r2SCAN+rVV10 predicts that SnI2Cl2 (C2/c) has a ρ of 3.87 g/cm^3, an energy above the lowest-energy combination of other phases of 8 meV atom⁻¹ and a cohesive energy (E<sub>coh</sub>) of 2.58 eV atom⁻¹.
Experiment gives BiMnO3 (perovskite) a density of 8.43 g/cm³ (from unit-cell volume). r2SCAN gives BiMnO3 (Pnma) a ρ of 8.73 g/cm^3, an energy above the lowest-energy combination of other phases of 47 meV atom⁻¹, a cohesive energy (E<sub>coh</sub>) of 4.47 eV atom⁻¹ and a DOS(E<sub>F</sub>) of 0.14 per eV per atom.
r2SCAN gives Nb3GaSi (Cmmm) a ρ of 7.67 g/cm^3, an energy above the lowest-energy combination of other phases of 2 meV atom⁻¹, a cohesive energy (E<sub>coh</sub>) of 5.97 eV atom⁻¹ and a DOS(E<sub>F</sub>) of 0.35 per eV per atom.
r2SCAN predicts that Au<sub>4</sub>O<sub>5</sub>Sb<sub>2</sub> (Pnna) has a ρ of 10.22 g/cm^3, an energy above the lowest-energy combination of other phases of 339 meV atom⁻¹ and a cohesive energy (E<sub>coh</sub>) of 3.56 eV atom⁻¹.
r2SCAN gives CaMg<sub>2</sub>Pd (Cmcm) a ρ of 3.51 g/cm^3, an energy above the lowest-energy combination of other phases of -10 meV atom⁻¹, a cohesive energy (E<sub>coh</sub>) of 2.88 eV atom⁻¹ and a DOS(E<sub>F</sub>) of 0.54 per eV per atom.
r2SCAN predicts that L10 CrPt (P4/mmm) has a ρ of 14.36 g/cm^3, a cohesive energy (E<sub>coh</sub>) of 5.06 eV atom⁻¹ and a DOS(E<sub>F</sub>) of 0.55 per eV per atom.
r2SCAN gives TiAlSi (Cmcm) a ρ of 3.83 g/cm^3, an energy above the lowest-energy combination of other phases of 55 meV atom⁻¹, a cohesive energy (E<sub>coh</sub>) of 4.82 eV atom⁻¹ and a DOS(E<sub>F</sub>) of 0.37 per eV per atom.
r2SCAN gives As<sub>2</sub>O<sub>6</sub>Sr<sub>3</sub> (P-1) a ρ of 4.70 g/cm^3, an energy above the lowest-energy combination of other phases of -49 meV atom⁻¹ and a cohesive energy (E<sub>coh</sub>) of 5.05 eV atom⁻¹.
r2SCAN gives Co4Ga3Ge (Im-3m) a ρ of 9.17 g/cm^3, an energy above the lowest-energy combination of other phases of 45 meV atom⁻¹, a cohesive energy (E<sub>coh</sub>) of 4.02 eV atom⁻¹ and a DOS(E<sub>F</sub>) of 0.25 per eV per atom.
r2SCAN+rVV10 gives Se<sub>7</sub>Sn<sub>5</sub> (C2/m) a ρ of 5.91 g/cm^3, an energy above the lowest-energy combination of other phases of 27 meV atom⁻¹, a cohesive energy (E<sub>coh</sub>) of 3.43 eV atom⁻¹ and a DOS(E<sub>F</sub>) of 0.19 per eV per atom.
r2SCAN predicts that B<sub>2</sub>Ir<sub>3</sub>Y (P6/mmm) has a ρ of 14.23 g/cm^3, a cohesive energy (E<sub>coh</sub>) of 7.07 eV atom⁻¹ and a DOS(E<sub>F</sub>) of 0.283 per eV per atom.
r2SCAN predicts that BeGaTa (P6<sub>3</sub>/mmc) has a ρ of 10.72 g/cm^3, an energy above the lowest-energy combination of other phases of 139 meV atom⁻¹, a cohesive energy (E<sub>coh</sub>) of 5.05 eV atom⁻¹ and a DOS(E<sub>F</sub>) of 0.19 per eV per atom.
When CaZrSi2O7 (C2) is measured, the density is 3.624 g/cm³ (gittinsite, calculated from cell, X-ray). r2SCAN gives CaZrSi2O7 (C2) a ρ of 3.64 g/cm^3, an energy above the lowest-energy combination of other phases of 9 meV atom⁻¹ and a cohesive energy (E<sub>coh</sub>) of 6.69 eV atom⁻¹.
Experiment gives ZnWO4 (P2/c) a density of 7.87 g/cm³. r2SCAN gives monoclinic zinc tungstate a ρ of 7.91 g/cm^3, an energy above the lowest-energy combination of other phases of -54 meV atom⁻¹ and a cohesive energy (E<sub>coh</sub>) of 5.61 eV atom⁻¹.
r2SCAN gives Co<sub>2</sub>LiNi<sub>8</sub> (C2/m) a ρ of 8.49 g/cm^3, an energy above the lowest-energy combination of other phases of 29 meV atom⁻¹, a cohesive energy (E<sub>coh</sub>) of 4.37 eV atom⁻¹ and a DOS(E<sub>F</sub>) of 0.83 per eV per atom.
r2SCAN gives B<sub>3</sub>CoV (Cmcm) a ρ of 6.14 g/cm^3, an energy above the lowest-energy combination of other phases of -4 meV atom⁻¹, a cohesive energy (E<sub>coh</sub>) of 6.19 eV atom⁻¹ and a DOS(E<sub>F</sub>) of 0.34 per eV per atom.
r2SCAN+rVV10 gives Bi<sub>2</sub>Cs<sub>2</sub>O<sub>5</sub> (Imma) a ρ of 7.53 g/cm^3, an energy above the lowest-energy combination of other phases of 67 meV atom⁻¹, a cohesive energy (E<sub>coh</sub>) of 3.62 eV atom⁻¹ and a DOS(E<sub>F</sub>) of 0.09 per eV per atom.
r2SCAN gives half-Heusler MnCoSb (F-43m) (no spin) a ρ of 8.59 g/cm^3, a cohesive energy (E<sub>coh</sub>) of 2.95 eV atom⁻¹ and a DOS(E<sub>F</sub>) of 2.981 per eV per atom.
Measurements on Be(OH)2 (P212121) find a density of 1924 kg/m³ (behoite, β, 298 K) and a cohesive energy of 517.98 kcal/mol (single crystal, atomization enthalpy at 298.15 K). r2SCAN predicts that beryllium hydroxide (Be(OH)<sub>2</sub>) (P2<sub>1</sub>2<sub>1</sub>2<sub>1</sub>) has a ρ of 1.97 g/cm^3, an energy above the lowest-energy combination of other phases of -8 meV atom⁻¹ and a cohesive energy (E<sub>coh</sub>) of 4.66 eV atom⁻¹.
r2SCAN+rVV10 predicts that Na3GdCl6 (R-3) has a ρ of 2.78 g/cm^3, an energy above the lowest-energy combination of other phases of 29 meV atom⁻¹ and a cohesive energy (E<sub>coh</sub>) of 3.89 eV atom⁻¹.
r2SCAN predicts that magnesium hafnate (MgHfO<sub>3</sub>) (R3c) has a ρ of 7.36 g/cm^3, an energy above the lowest-energy combination of other phases of 35 meV atom⁻¹ and a cohesive energy (E<sub>coh</sub>) of 6.78 eV atom⁻¹.
r2SCAN gives Ba<sub>2</sub>PdSr (Immm) a ρ of 3.98 g/cm^3, an energy above the lowest-energy combination of other phases of -11 meV atom⁻¹, a cohesive energy (E<sub>coh</sub>) of 2.86 eV atom⁻¹ and a DOS(E<sub>F</sub>) of 0.53 per eV per atom.
r2SCAN gives Ge<sub>5</sub>Te<sub>6</sub> (R-3m) a ρ of 6.13 g/cm^3, an energy above the lowest-energy combination of other phases of 41 meV atom⁻¹, a cohesive energy (E<sub>coh</sub>) of 3.02 eV atom⁻¹ and a DOS(E<sub>F</sub>) of 0.53 per eV per atom.
r2SCAN+rVV10 gives CdMgTe<sub>4</sub>Zn<sub>2</sub> (I-42m) a ρ of 5.22 g/cm^3, an energy above the lowest-energy combination of other phases of 17 meV atom⁻¹ and a cohesive energy (E<sub>coh</sub>) of 2.70 eV atom⁻¹.